compound & symmetry & functional & result & experiment \\
\hline
Sr$_{3}$Rh$_{2}$Zn & R$\bar{3}$c & r²SCAN & ρλ along the worst axis 66.3 ×10⁻¹⁶ Ω m² & - \\
Na$_{2}$PuGeS$_{4}$ & P2/m & HSE & calculated smallest direct gap 1.03 eV & - \\
(NH4)2SrFe(CN)6·2H2O & C2/c & r2SCAN+rVV10 & bulk modulus K 37 GPa & - \\
MgMoSn$_{4}$ & I4/mcm & r²SCAN & free-carrier plasma frequency 3.03 eV; RMS Fermi velocity 3.25 ×10⁵ m/s; ρλ 19.2 ×10⁻¹⁶ Ω m²; min. plasma freq. 2.57 eV; maximum Drude plasma frequency 3.79 eV; resistivity scaling figure of merit ρλ for the best axis 12.5 ×10⁻¹⁶ Ω m² & - \\
TlYFeCl$_{6}$ & C2 & r2SCAN+U+rVV10 & mean atoms-in-molecules (AIM) basin volume for Tl 32.6 Å3; mean atoms-in-molecules (AIM) basin volume for Y 13.9 Å3; mean atoms-in-molecules (AIM) basin volume for Fe 11.0 Å3; mean atoms-in-molecules (AIM) basin volume for Cl 32.9 Å3 & - \\
BaSO$_{4}$ & I4$_{1}$/amd & r²SCAN & E$_{hull}$ 38 meV/atom; atomization energy per atom 5.14 eV/atom; crystallographic density D$_{x}$ 4.48 g cm⁻³ & BaSO4 (Pnma): cohesive energy 2929 kJ/mol (298 K, standard enthalpy of atomisation); BaSO4 (barite, Pnma): density 4.51 g/cm³ \\
C$_{20}$H$_{28}$CoN$_{4}$O$_{12}$ & P$\bar{1}$ & r2SCAN+rVV10 & energy separation to the next valence band of the same spin 0.04 eV; energy spacing ΔE between the α- and β-spin valence-band tops 0.30 eV & - \\
C$_{7}$H$_{6}$ClNO & P2$_{1}$/c & r2SCAN+rVV10 & atomic volume 10.2 Å³ per atom & - \\
NaAgZrTe$_{3}$ & P2$_{1}$/m & HSE & calculated smallest direct gap 0.60 eV; calculated E$_{gap}$ with SO coupling 0.36 eV; calculated lowest direct bandgap including spin-orbit interaction 0.46 eV & - \\
Y$_{2}$MnO$_{2}$Se$_{2}$ & C2/m & r²SCAN & n-type DOS effective mass 2.0 m₀; effective conduction band density of states (300 K) 7.1e+19 per cm³; CB1–CB2 separation within the CBM spin channel 0.06 eV; hole effective mass m$_{p}$* 1.5 m₀; m$_{dh}$* 3.1 m₀; N$_{V}$ (300 K) 1.4e+20 per cm³ & - \\
BaMg$_{2}$Zn & Cmcm & r²SCAN & free-carrier plasma frequency 3.49 eV; RMS Fermi velocity 4.73 ×10⁵ m/s; ρλ 21.1 ×10⁻¹⁶ Ω m²; min. plasma freq. 2.80 eV; maximum Drude plasma frequency 4.20 eV; resistivity scaling figure of merit ρλ for the best axis 15.9 ×10⁻¹⁶ Ω m² & - \\
Y6SnAs2S3 & C2/m & r²SCAN & ε$_{2}$ at 3 eV excluding the intraband (Drude) term 7.4; ε$_{2}$ at 5 eV excluding the intraband (Drude) term 7.1 & - \\
Cr$_{2}$ZnC & P6$_{3}$/mmc & r²SCAN & ε$_{2}$ at 0.5 eV excluding the intraband (Drude) term 32; ε$_{2}$ at 0.75 eV excluding the intraband (Drude) term 32; ε$_{2}$ at 1 eV excluding the intraband (Drude) term 22; ε$_{2}$ at 1.25 eV excluding the intraband (Drude) term 26; ε$_{2}$ at 1.5 eV excluding the intraband (Drude) term 23; ε$_{2}$ at 2 eV excluding the intraband (Drude) term 25 & - \\
C$_{16}$H$_{11}$F$_{3}$O & P$\bar{1}$ & r2SCAN+rVV10 & m$_{h}$* (12° from b*) 15 m₀ & - \\
BaSrIrCu & R3m & r2SCAN+rVV10 & reflectance at 450 nm 45 %; reflectance at 550 nm 39 %; reflectance at 633 nm 40 %; reflectance at 650 nm 41 % & - \\
Zr$_{2}$Ni$_{2}$Ge & C2/c & r²SCAN & ε$_{2}$ at 0.5 eV excluding the intraband (Drude) term 85; ε$_{2}$ at 0.75 eV excluding the intraband (Drude) term 55; ε$_{2}$ at 1 eV excluding the intraband (Drude) term 41; ε$_{2}$ at 1.25 eV excluding the intraband (Drude) term 32; ε$_{2}$ at 1.5 eV excluding the intraband (Drude) term 28; ε$_{2}$ at 2 eV excluding the intraband (Drude) term 17 & - \\
RbIn$_{2}$AcBr$_{6}$ & R3 & r2SCAN with spin–orbit coupling & valence-band spin-splitting energy 47 meV; conduction-band spin splitting 68 meV & - \\
LaOs$_{2}$B$_{2}$ & Fddd & r²SCAN & magnitude of C$_{Q}$(B) 1.20 MHz; position of the highest-frequency peak in the boron NQR spectrum 0.659 MHz & - \\
SrCdZnO$_{3}$ & P2$_{1}$/m & HSE & calculated smallest direct gap 2.65 eV; calculated E$_{gap}$ with SO coupling 2.65 eV & - \\
LaTcSi & P4/nmm & r²SCAN & real part of the dielectric function at 633 nm 5.1; absorptive part ε$_{2}$ of the complex permittivity for 633 nm light 14 & - \\
Sr$_{2}$NiAuN & P4/mmm & r²SCAN & electric field gradient (EFG) V$_{zz}$ at strontium nuclei -12.3 ×10²¹ V/m²; EFG asymmetry parameter η at the Sr site 0.38; magnitude of C$_{Q}$(Sr) 90.4 MHz; position of the highest-frequency peak in the strontium NQR spectrum 14.9 MHz; electric field gradient (EFG) V$_{zz}$ at nickel nuclei -1.60 ×10²¹ V/m²; EFG asymmetry parameter η at the Ni site 0.00 & - \\
MnPd$_{5}$Au$_{2}$ & I4/mmm & r²SCAN & calculated energy band gap 0.00 eV & - \\
NiCr$_{2}$O$_{6}$ & P$\bar{1}$ & r2SCAN+U & average Bader charge of Ni 1.41 e; average Bader charge of Cr 2.14 e; average Bader charge of O -0.95 e & - \\
SrZnPH & P4/nmm & r²SCAN & m$_{n}$* parallel to the (001) plane 0.19 m₀; electron mass parallel to the c-axis 0.82 m₀ & - \\
Ti$_{4}$CSb$_{2}$N & P$\bar{3}$m1 & r²SCAN & free-carrier plasma frequency 4.34 eV; RMS Fermi velocity 4.74 ×10⁵ m/s; ρλ 12.9 ×10⁻¹⁶ Ω m²; min. plasma freq. 3.23 eV; maximum Drude plasma frequency 4.80 eV; resistivity scaling figure of merit ρλ for the best axis 10.6 ×10⁻¹⁶ Ω m² & - \\
Zr$_{2}$Ni$_{3}$Si$_{5}$ & Ibam & r²SCAN & free-carrier plasma frequency 2.47 eV; RMS Fermi velocity 3.82 ×10⁵ m/s; ρλ 33.0 ×10⁻¹⁶ Ω m²; min. plasma freq. 2.38 eV; maximum Drude plasma frequency 2.53 eV; resistivity scaling figure of merit ρλ for the best axis 30.8 ×10⁻¹⁶ Ω m² & - \\
In$_{2}$Ga$_{17}$ & R$\bar{3}$m & r²SCAN & volume-normalised absorption cross-section of a small spherical particle in water over 400–700 nm 3.5 μm²/μm³; volume-normalised absorption cross-section of a small spherical particle in water over 700–1350 nm 0.91 μm²/μm³ & - \\
C$_{19}$H$_{12}$ClF$_{3}$O$_{3}$ & P$\bar{1}$ & HSE & calculated energy band gap 2.86 eV & - \\
RbLiPbO$_{3}$ & P2$_{1}$/m & r²SCAN & hole effective mass along b 3.6 m₀; m$_{h}$* (9° from c*) 4.2 m₀; hole eff. mass (9° from a) 23 m₀ & - \\
Cu$_{2}$ScSb$_{2}$O$_{4}$Se$_{2}$ & I4/mmm & r2SCAN+rVV10 & magnitude of C$_{Q}$(Sc) 1.74 MHz; position of the highest-frequency peak in the scandium NQR spectrum 0.373 MHz; electric field gradient (EFG) V$_{zz}$ at antimony nuclei -19.1 ×10²¹ V/m²; EFG asymmetry parameter η at the Sb site 0.00; magnitude of C$_{Q}$(Sb) 250 MHz; position of the highest-frequency peak in the antimony NQR spectrum 75.1 MHz & - \\
RbSn$_{3}$As$_{3}$ & Pnma & HSE & calculated energy band gap 0.99 eV & - \\
Pt$_{5}$CuZn$_{4}$ & P4/mmm & r²SCAN & bulk modulus K 201 GPa & - \\